r2SCAN gives an O atom (bonded to 1 Ga and 3 Zn; 3.44 Å from the defect) at an O vacancy (charge +2; the missing O was bonded to 2 Ga and 1 Zn; nearest metals Ga at 1.8 Å, Zn at 1.9 Å, Ga at 2.7 Å, In at 3.1 Å and Zn at 3.1 Å) in amorphous oxide with a metal composition of In:Ga:Zn = 1:3:6 (remark: such values missed their lab check; a learned potential made the glass) a C_Q(¹⁷O) of -2.53 MHz and a quadrupole asymmetry parameter η of 0.70. HSE06-D3(BJ) on r2SCAN+rVV10 geometries gives a PtSSe (Se-Pt-S from the bottom) on PtS2 bilayer midway between AbC AcB and AbC BaC stacking (stacking order: bottom → top, anions: uppercase, in-plane lattices: strained to match) (remark: not checked against measurements) an electrostatic potential difference (vacuum above minus vacuum below) of -684.7 mV. r2SCAN predicts that the B-O pair (B_Ge–O_i) in Ge (germanium) (at the measured lattice, charge -1, C1 but nearly Cs symmetry, local vibrational mode: the 4th highest of 5, an asymmetric Ge-B-Ge stretch) has a wave number within the harmonic approximation of 489 1/cm and a harmonic LVM frequency for ¹⁰B instead of ¹¹B at the defect B site of 511 1/cm. HSE06-D3(BJ)//r2SCAN+rVV10 predicts that the reaction O-H* + O-SiI3* → (O)2SiI2* + HI (later ligand exchange; following O-H* + SiI4 → O-SiI3* + HI; the grafted Si is bonded to one O of the surface) on OH-terminated amorphous SiO2 (4.1 OH/nm²) (1.45 nm² surface cell) (remark: r2SCAN+rVV10 missed its lab check on barriers; one patch of a glass that a learned potential made) has an E_a of 1.42 eV and a reverse activation barrier measured from the adsorbed final state of 1.29 eV. HSE06 predicts that a Si-for-O substitution (SiO) in ZnO (zinc monoxide) has a shortest Si–O bond length, q = +6 of 1.63 Å, a silicon displacement from the lattice site in the +6 charge state of 2.67 Å, a silicon displacement from the lattice site in the +4 charge state of 2.75 Å and a silicon displacement from the lattice site in the +2 charge state of 2.96 Å. r2SCAN molecular dynamics gives the recoil ejection of SiHCl2 from the surface of dimerized Si0.5Ge0.5(100) (2×1) precovered with one H per dimer atom and loaded with an additional 4.9 HCl per nm² (1.22 nm² cell, 0 K, one simulation of a 2.918 eV kick along the outward normal to the whole SiHCl2 unit, which is anchored by 1 Si-Ge bond and whose Si sits 2.42 Å below the top atom) (remark: may be off, as the trajectory didn't conserve energy well) a m(SiHCl2) within the atomic spheres at t = 22.79 fs of 0.00 μB, a m(SiHCl2) within the atomic spheres at t = 49.19 fs of 0.00 μB, a m(SiHCl2) within the atomic spheres at t = 82.19 fs of 0.00 μB, a m(SiHCl2) within the atomic spheres at t = 132.79 fs of 0.35 μB, a m(SiHCl2) within the atomic spheres at t = 220.79 fs of 0.45 μB and a m(SiHCl2) within the atomic spheres at t = 352.79 fs of 0.46 μB. DD-PBE0 on HSE06 geometries gives the C-Cl pair (CO–ClO) in baddeleyite (zirconium(IV) oxide) (charge -2, spin 1/2, on the O site with 4 Zr at a mean 2.21 Å and the O site with 3 Zr at a mean 2.09 Å, about C1 symmetry, nucleus: Zr with 6 O at 2.11 to 2.28 Å and 1 Cl at 2.41 Å, with the most spin) (remark: hardly checked against measurements for such a metal; the orbital term is left out, and may be large; the isotropic part lacks core polarization) a ⁹¹Zr anisotropic hyperfine coupling constant b (A∥ = a + 2b) of -10.1 MHz. optB88-vdW//rev-vdW-DF2 gives the reaction Ir(C2H4)2(acac)(g) + 14 HCOOH(g) → Ir(s) + 23 CO(g) + 29/2 H2(g) + 7 H2O(g) (acac: acetylacetonate) (remark: this method missed its lab check, putting depositions too far uphill) an electronic reaction energy ΔE_r of 23.60 eV, a reaction free energy at 200 °C with each gas at 1 bar of -0.43 eV, a reaction free energy at 300 °C with each gas at 1 bar of -4.55 eV and a reaction free energy at 400 °C with each gas at 1 bar of -8.69 eV. PBEsol ΔSCF on HSE06 geometries gives a Ga atom (bonded to 3 N at 1.93 Å; 2.0 Å from the defect's centre; 6.2 Å into the GaN from the interface at the Ga face (0001) of GaN) at an N vacancy (charge +1; 6.2 Å into the GaN from the interface at the N face (000-1) of GaN) in a stack of pseudomorphic Al0.25Ga0.75N/GaN(0001) (remark: atoms' shifts narrowly missed their lab check; one small model of the interface; the alloy is an ordered stand-in) a ΔE_B(Ga 2p) with respect to the mean E_B inside the GaN without the defect of 0.52 eV, a Ga 2p binding energy shift due to initial-state effects, relative to the line averaged over the GaN interior before the defect is introduced of 0.90 eV and a core-hole screening term in the gallium 2p photoemission shift from the mean line inside the GaN before the defect is introduced of -0.38 eV. RPBE + defect scattering theory predicts that the N-vacancy pair (N_i–v_Al) in Al4Ca (space group #139) (vacancy on the 4e Al site, in a hole beside the vacant site) (remark: not checked against measurements; less reliable, as a host atom has left its site) has a Δρ_0,avg/c in the dilute limit of 41.4 μΩ cm per at.%. r2SCAN+rVV10 gives an O vacancy near the HfO2/SiO2/Si0.75Ge0.25(001) interface (Si0.75Ge0.25 strained to Si) (0.7 Å into the amorphous SiO2 from interface 1, the upper (001) face of Si0.75Ge0.25 against SiO2, total charge 0, reaction: Si-Si + HF → Si-F + H-Si) (remark: one path at one site in one model; not checked against measurements) an initial-state energy, E_IS, with the lone neutral site and HF in the gas phase as the energy zero of -0.46 eV and an energy at the top of the minimum-energy path relative to the unreacted neutral site and isolated HF of 0.63 eV. TASK on r2SCAN geometries gives P6_3mc ZnO with a substitutional Ge_Zn concentration of 8.8×10²⁰ cm⁻³ (2.08% of Zn sites) (neutral dopants in a periodic supercell, lattice constants fixed at the undoped r2SCAN values, 3m site symmetry, without SOC) (remark: not checked against measurements) a no. of mobile electrons per dopant atom of 2.